Simulation summary

Task: estimate the PBEsol result for SnHgK2Se4 (space group I-42m, no. 121) (at 2 GPa).
Answer: calculated band gap 1.4 eV
In experiments on SnHgK2Se4 (tetragonal) at ambient pressure, the band gap is 2.01 eV.